Simulation summary

crystal; theory; remark; result
single Si adatom on α-quartz SiO2(0001) with 9.7 geminal silanols per nm²; HSE06//r²SCAN+rVV10; "the same calculation in r2SCAN+rVV10 missed its lab check on barriers; the adatom is only metastable, as it can react with the surface"; lowest hopping diffusion barrier 0.553 eV
single S adatom on clean ZrN(100); rev-vdW-DF2; "the same calculation in r2SCAN+rVV10 missed its lab check on barriers; the program warned about an electronic state"; lowest hopping diffusion barrier 0.217 eV
single C adatom on clean RuAl(110); rev-vdW-DF2; the same calculation in r2SCAN+rVV10 missed its lab check on barriers; lowest hopping diffusion barrier 1.650 eV
individual Pd atom on the (111) surface of Pt; RPBE; the same calculation in r2SCAN+rVV10 missed its lab check on barriers; lowest hopping diffusion barrier 0.210 eV
isolated Ga adatom on Cl-terminated Si(100)-(2×1) (one Cl per dimer atom); HSE06//r²SCAN+rVV10; "the same calculation in r2SCAN+rVV10 missed its lab check on barriers; may depend on the cell and k-mesh"; lowest hopping diffusion barrier 0.250 eV
lone Co adatom on the Cr-alloyed Mo(110) surface, with Cr in 25% of top-layer sites; DFT (PBEsol); "not checked against measurements; the program warned about an electronic state; functionals disagree on its spin; the added element's arrangement is assumed"; "lowest hopping diffusion barrier 0.805 eV; E_a for exchange with a surface atom 1.103 eV"
adsorbed Ti monomer on W(110) stretched biaxially by 1.5%; RPBE; not checked against measurements; lowest hopping diffusion barrier 0.485 eV
a single Zn adatom on Al(110); RPBE; the same calculation in r2SCAN+rVV10 missed its lab check on barriers; "lowest hopping diffusion barrier 0.279 eV; E_a for hopping along the second-fastest diffusion direction 0.474 eV; E_a for exchange with a surface atom 0.373 eV"
a single Ta adatom on Ni(111) under 1.5% of biaxial tension; RPBE; not checked against measurements; lowest hopping diffusion barrier 0.121 eV
adsorbed Co monomer on Ir(111) stretched biaxially by 3%; DFT (PBEsol); not checked against measurements; lowest hopping diffusion barrier 0.425 eV
a single Ni adatom on Ag(111) under 3% of biaxial tension; DFT (PBEsol); not checked against measurements; lowest hopping diffusion barrier 0.070 eV
a single Ni adatom on Au(111) under 3% of biaxial tension; RPBE; "not checked against measurements; functionals disagree on its spin"; "lowest hopping diffusion barrier 0.110 eV; E_a for exchange with a surface atom 0.097 eV"
single C adatom on clean NiAl(110); r²SCAN+rVV10; this method missed its lab check on barriers; lowest hopping diffusion barrier 1.880 eV
individual Cl atom on the (110) surface of Cu; DFT (PBEsol); the same calculation in r2SCAN+rVV10 missed its lab check on barriers; lowest hopping diffusion barrier 0.206 eV
a single Ag adatom on Rh(111) under 1.5% of biaxial tension; r²SCAN+rVV10; "not checked against measurements; the slab's magnetism may be an artefact"; lowest hopping diffusion barrier 0.090 eV
atomic B on a single HfS2 sheet (1T polytype, isolated adatom); DFT (PBEsol); the same calculation in r2SCAN+rVV10 missed its lab check on barriers; lowest hopping diffusion barrier 0.823 eV
lone Ta ad-atom on V(110); RPBE; "the same calculation in r2SCAN+rVV10 missed its lab check on barriers; the program warned about an electronic state; the slab's magnetism may be an artefact"; lowest hopping diffusion barrier 0.214 eV
adsorbed Ir monomer on the clean (001) surface of beta-Mo2N; r²SCAN+rVV10; "this method missed its lab check on barriers; a lower route may have been missed; a lower site may have been missed; the adatom is metastable, as it's lower once it enters or rearranges the surface; the slab's magnetism may be an artefact"; "lowest hopping diffusion barrier 1.389 eV; E_a for hopping along the second-fastest diffusion direction 1.389 eV"
single Pt adatom on monolayer h-BN; DFT (PBEsol); the same calculation in r2SCAN+rVV10 missed its lab check on barriers; lowest hopping diffusion barrier 0.787 eV
individual Ga atom on the (100) surface of Pd; DFT (PBEsol); the same calculation in r2SCAN+rVV10 missed its lab check on barriers; "lowest hopping diffusion barrier 0.966 eV; E_a for exchange with a surface atom 0.801 eV"
individual C atom on the (0001) surface of Os; RPBE; the same calculation in r2SCAN+rVV10 missed its lab check on barriers; lowest hopping diffusion barrier 0.845 eV
individual Mg atom on the (10-10) surface of Ru; RPBE; "the same calculation in r2SCAN+rVV10 missed its lab check on barriers; the program warned about an electronic state; the slab's magnetism may be an artefact"; "lowest hopping diffusion barrier 0.119 eV; E_a for hopping along the second-fastest diffusion direction 0.687 eV"
atomic Fe on a single PtSe2 sheet (1T polytype, isolated adatom); rev-vdW-DF2; the same calculation in r2SCAN+rVV10 missed its lab check on barriers; lowest hopping diffusion barrier 0.538 eV
adsorbed Na monomer on the p(2×2) buckled-dimer phase of clean Ge(100); DFT (PBEsol); "the same calculation in r2SCAN+rVV10 missed its lab check on barriers; it lies within the top layers, so is no ordinary adatom"; "lowest hopping diffusion barrier 0.091 eV; E_a for hopping along the second-fastest diffusion direction 0.280 eV"